Computed values

With r2SCAN+rVV10 with HSE06 band edges, we obtain for the RuO2(110)/monolayer GeSe junction (remark: the sheet didn't stay whole; this method failed a lab check: a barrier's change between two contacts, against spectra) an electron barrier of 1.11 eV and a hole barrier of 0.761 eV. With r2SCAN+rVV10, we obtain for Fm-3m ScS(100) on F-43m AlSb(110) a shortest distance across of 2.91 Å and an interface dipole of -1.87 eV. Calculations on Fm-3m SrF2(110)/Pn-3m Cu2O(110) with r2SCAN+rVV10 with HSE06 band edges yield a valence offset (film less substrate) of -5.17 eV and a conduction offset (film less substrate) of 1.95 eV. Calculations on InZn2Mg2NS4 (P3m1) with r²SCAN yield a density of 4.04 g/cm³, an energy above competing phases of 39 meV/atom, a cohesive energy of 3.58 eV/atom and a states at Fermi level of 0.03 per eV per atom. Calculations on Pm-3m HfRu(100) on top of I4/mmm SnF4(001) with r2SCAN+rVV10 yield a shortest distance across of 2.11 Å. With r2SCAN+rVV10, we obtain for Pnma ScAlO3(100) on top of P4mm BaTiO3(110) a work of separation of 1.66 J/m² and a shortest distance across of 1.88 Å. Calculations on the 2D heterostructure MoS2/MoSeTe with HSE06 with r2SCAN's spin-orbit shift yield a calculated lower sheet's gap of 1.59 eV and a calculated upper sheet's gap of 2.07 eV. Calculations on Zn6P3N (P4_2/nmc) with r²SCAN yield a bulk modulus of 82 GPa. Calculations on F-43m ZnS(110) on top of P-3m1 Tm2O2S(01-11) with r2SCAN+rVV10 yield a work of separation of 0.766 J/m², a shortest distance across of 2.04 Å and an interface dipole of 1.18 eV. Calculations on Ca3Ir deposited on HfO2 with r2SCAN with HSE06 band edges (remark: a learned potential made the glass; doubtful) yield a hole barrier of 4.65 eV. Calculations on P6_3/mmc PdTe(0001) deposited on R-3c Ga2O3(0001) with r2SCAN+rVV10 with HSE06 band edges (remark: this method failed a lab check: a barrier's change between two metals on one substrate) yield an electron barrier of 1.81 eV and a hole barrier of 2.83 eV. With r2SCAN+rVV10 with HSE06 band edges, we obtain for F-43m YNiSb(110) on Cc Cu2GeSe3(010) a valence offset (film less substrate) of 0.298 eV and a conduction offset (film less substrate) of 0.215 eV.